Simulation summary

Calculations on SnLaPb<sub>2</sub>TlSe<sub>4</sub>S (0001) [P6<sub>3</sub>mc, No. 186] with r²SCAN yield a γ<sub>surf</sub> of 0.16 J/m^2.
Calculations on Cr<sub>2</sub>Zn<sub>2</sub>NaO<sub>10</sub>H<sub>3</sub> (001) [C2/m, No. 12] (NSP calculation) with r²SCAN+rVV10 yield a γ<sub>surf</sub> of 0.79 J/m^2.